1. B on Si's site near the interface of SiO2 on Si0.75Ge0.25(001) strained to Si, 1.1 Å into the amorphous SiO2 from interface 1, at a site bonded to 4 O: HSE06 hybrid DFT (remark: one site in one model; shallow levels aren't counted) stable charge across the gap of Si0.75Ge0.25 -1 e